Simulation summary

| Crystal | Case | Theory | Remark | ΔE$_{elec}$ of the intermediate (adduct) vs. separated reactants [kJ mol⁻¹] | Electronic energy of the second transition state relative to the separated reactants (2 Si-O bonds form, Si-Si breaks and O-O breaks) [kJ/mol] | Relative electronic energy of the product complex (separated reactants set to zero) [kJ mol⁻¹] |
|---|---|---|---|---|---|---|
| the aqueous oxidation of the Si-Si bond of SiH2(NH2)-SiH3 (a cluster model of silicon-rich nitride) by peracetic acid | 3 further explicit waters, etchant at 1 mol/L, multistep oxidation | ωB97M-V/SMD//B3LYP-D4 | this method missed its lab check | -79.2 | -31.0 | -622.0 |